{"compound": "CuAl2", "space_group": "I4/mcm, No. 140", "system": "Ti dopant on an Al site (Ti_Al)", "method": "r2SCAN", "remark": "not checked against measurements", "formation energy relative to that of Ti's most stable site (extreme Cu-rich limit, where a native defect costs no energy) [eV]": 0.00, "formation energy relative to that of Ti's most stable site (extreme Al-rich limit, where a native defect costs no energy) [eV]": 0.00, "formation energy relative to that of Ti's most stable site (chemical potentials midway between their two extremes) [eV]": 0.00}
{"compound": "TaSi2", "space_group": "P6222", "system": "Ti on Ta's site", "method": "r2SCAN", "remark": "not checked against measurements", "formation energy relative to that of Ti's most stable site (extreme Ta-rich limit, where a native defect costs no energy) [eV]": 0.76, "formation energy relative to that of Ti's most stable site (extreme Si-rich limit, where a native defect costs no energy) [eV]": 0.00, "formation energy relative to that of Ti's most stable site (chemical potentials midway between their two extremes) [eV]": 0.00}